Nb2RuSi2 [P4/mbm], (100) surface, 6.1 Å film by PBEsol+DMFT => largest screened d-shell local moment in the paramagnetic phase 0.151 Bohr magnetons, max. instantaneous d moment 1.764 Bohr magnetons, quasiparticle mass enhancement 1/Z 1.121
AlCu3S4 [I-42m], neutral point defect Vac_{Cu} (site 2 of 2), 40-atom cell by PBEsol+DMFT => largest screened d-shell local moment in the paramagnetic phase 0.042 Bohr magnetons, max. instantaneous d moment 0.515 Bohr magnetons
germanium (Ge) [P-3m1], substitutional vanadium dopant, 1 in 36 by PBEsol+DMFT => largest screened d-shell local moment in the paramagnetic phase 3.043 Bohr magnetons, max. instantaneous d moment 3.340 Bohr magnetons
Co2MnSn [Fm-3m], point defect Ge_{Co}, 25% Ge by PBEsol+DMFT (remark: doubtful: the cells may differ in a second way, such as a distortion that only some of them made, so their differences needn't come from the stated change) => largest screened d-shell local moment in the paramagnetic phase 3.158 Bohr magnetons, max. instantaneous d moment 3.381 Bohr magnetons
Cs2H6NiPd [P-3m1] by PBEsol+DMFT => largest screened d-shell local moment in the paramagnetic phase 0.032 Bohr magnetons, max. instantaneous d moment 0.973 Bohr magnetons
Fe7Ni [R-3m] by PBEsol+DMFT => largest screened d-shell local moment in the paramagnetic phase 2.111 Bohr magnetons, max. instantaneous d moment 2.520 Bohr magnetons
Co4PdPt3 [Cm] by PBEsol+DMFT => largest screened d-shell local moment in the paramagnetic phase 1.419 Bohr magnetons, max. instantaneous d moment 1.835 Bohr magnetons, quasiparticle mass enhancement 1/Z 2.966
Cu3O4Y [Pm-3n], neutral point defect Vac_{Y}, 32-atom cell by PBEsol+DMFT => largest screened d-shell local moment in the paramagnetic phase 0.662 Bohr magnetons, max. instantaneous d moment 0.879 Bohr magnetons
AuNi, film, in (001) orientation,, about 14 Å thick, with Cu for the outermost Au by PBEsol+DMFT => largest screened d-shell local moment in the paramagnetic phase 0.360 Bohr magnetons, max. instantaneous d moment 1.017 Bohr magnetons, quasiparticle mass enhancement 1/Z 2.299
FeRu2Ta(110) slab [Fm-3m], 4.3 Å film by PBEsol+DMFT => largest screened d-shell local moment in the paramagnetic phase 2.648 Bohr magnetons, max. instantaneous d moment 2.858 Bohr magnetons
CoGeZr [P4/nmm] by PBEsol+DMFT => largest screened d-shell local moment in the paramagnetic phase 0.239 Bohr magnetons, max. instantaneous d moment 1.425 Bohr magnetons, quasiparticle mass enhancement 1/Z 1.272
Ni3GaTe2 [P63/mmc], sheet, 2 layers by PBEsol+DMFT => largest screened d-shell local moment in the paramagnetic phase 0.086 Bohr magnetons, max. instantaneous d moment 0.997 Bohr magnetons, quasiparticle mass enhancement 1/Z 1.312